Calculated properties

According to DFT (PBEsol), the (110) surface of FeCo4 in I4/mmm (3.5 Å film) has a work function φ of 4.72 eV. According to PBEsol+D3(BJ), a (0001) film of SiO2 (about 7 Å thick, with S for the outermost O) has an electron affinity (EA) of 4.42 eV. At the hybrid DFT (HSE06) level, the (010) surface of α-V2O5 in Pmmn (5.8 Å film) shows a calculated E_g of 2.94 eV. In experiments on bulk V2O5 (Pmmn), the band gap is 2.3 eV. At the PET-MAD-S 1.6 (machine-learned potential) level, the (10-10) surface of NiAs-type MoN in P63/mmc (7.5 Å film) shows an E_surf of 1.59 J/m2.